GGA-PBEsol run on ZrSiO4 in P21/m finished: mean bond length between the Si site and its 5 nearest neighbours = 1.737 Å